Simulation summary

Calculations on Mn$_{3}$Ir (space group Pm$\bar{3}$m) with optB88-vdW yield a D(E) averaged from about 0.2 eV below to about 0.2 eV above E$_{F}$ of 1.437 states/eV per atom, a mean Fermi speed of 3.406 10⁵ m/s, a near-E$_{F}$ spin polarization of 7.36 % and a highest spin moment of any atom of 0.235 μB. When Mn3Ir (L12 (AuCu3 type), Pm-3m) is measured, the ordered moment is 2.6 μB (for Mn). With r²SCAN, we obtain for V$_{2}$NbFe (space group Fm$\bar{3}$m) a D(E) averaged from about 0.2 eV below to about 0.2 eV above E$_{F}$ of 0.674 states/eV per atom and a mean Fermi speed of 4.064 10⁵ m/s. Calculations on V3Zn (space group Pm-3n) (on the lattice of V3Au) with GGA-PBEsol yield a D(E) averaged from about 0.2 eV below to about 0.2 eV above E$_{F}$ of 1.653 states/eV per atom, a near-E$_{F}$ spin polarization of -1.12 % and a highest spin moment of any atom of 0.368 μB. Calculations on RhSn$_{2}$ (space group I4/mcm) (+1% biaxial strain in the (001) plane) with r2SCAN+D3(BJ) yield a D(E) averaged from about 0.2 eV below to about 0.2 eV above E$_{F}$ of 0.365 states/eV per atom, a strain energy per atom of 2.828 meV atom⁻¹ and a mean in-plane normal stress in the tension-positive convention of 2.459 GPa. Calculations on Zr$_{2}$AlO (space group P6$_{3}$/mmc) with HSE yield a D(E) averaged from about 0.2 eV below to about 0.2 eV above E$_{F}$ of 0.435 states/eV per atom. With r²SCAN, we obtain for CGe$_{2}$Si$_{7}$ (space group R3m) a D(E) averaged from about 0.2 eV below to about 0.2 eV above E$_{F}$ of 0.034 states/eV per atom. With WC, we obtain for ScZrV$_{2}$P$_{2}$ (space group I4mm) a D(E) averaged from about 0.2 eV below to about 0.2 eV above E$_{F}$ of 0.417 states/eV per atom. Calculations on TiTaSi2 (space group P2/m) (on the lattice of TiTaAl2) with r2SCAN+SOC yield a D(E) averaged from about 0.2 eV below to about 0.2 eV above E$_{F}$ of 0.765 states/eV per atom and a mean Fermi speed of 4.238 10⁵ m/s. With DFT-LDA, we obtain for NbW (space group Cmmm) (at 5 GPa) a D(E) averaged from about 0.2 eV below to about 0.2 eV above E$_{F}$ of 0.595 states/eV per atom and a mean Fermi speed of 7.855 10⁵ m/s. With PBEsol+SOC, we obtain for CaPtAs (space group P$\bar{6}$m2) (on the lattice of LaPtAs) a D(E) averaged from about 0.2 eV below to about 0.2 eV above E$_{F}$ of 0.455 states/eV per atom and a mean Fermi speed of 5.896 10⁵ m/s. With HSE, we obtain for In$_{4}$SSe (space group C2/m) a D(E) averaged from about 0.2 eV below to about 0.2 eV above E$_{F}$ of 0.260 states/eV per atom. Calculations on Sn$_{3}$Si$_{2}$ (space group Imm2) (-0.5% uniaxial strain along [010]) with rMS-RPBEl yield a D(E) averaged from about 0.2 eV below to about 0.2 eV above E$_{F}$ of 0.035 states/eV per atom. Calculations on Nb$_{6}$W (space group C2/m) with r²SCAN yield a D(E) averaged from about 0.2 eV below to about 0.2 eV above E$_{F}$ of 1.200 states/eV per atom. With r²SCAN, we obtain for CsCl-type MgY a D(E) averaged from about 0.2 eV below to about 0.2 eV above E$_{F}$ of 1.178 states/eV per atom and a mean Fermi speed of 3.371 10⁵ m/s. With BEEF-vdW, we obtain for FeNi$_{7}$ (space group Fm$\bar{3}$m) a D(E) averaged from about 0.2 eV below to about 0.2 eV above E$_{F}$ of 1.268 states/eV per atom, a near-E$_{F}$ spin polarization of -76.79 % and a highest spin moment of any atom of 2.886 μB. Calculations on MgHfPtZn (space group F$\bar{4}$3m) with PBEsol+SOC yield a D(E) averaged from about 0.2 eV below to about 0.2 eV above E$_{F}$ of 0.443 states/eV per atom and a mean Fermi speed of 3.973 10⁵ m/s.